DFT results

Mn₂Fe (Cm, monoclinic)
functional: DFT (r2SCAN)
net magnetic moment μ: 0.0 μ_B/atom